DFT results

Cu (fcc) sigma-3 (111)[1-10] symmetric tilt grain boundary containing Be, one solute per 0.66 nm² of boundary area
functional: DFT (r2SCAN)
remark: not checked against measurements
surface binding energy of the solute relative to a substitutional site in bulk Cu, negative for binding, for the site inherited from the cleaved boundary: 0.10 eV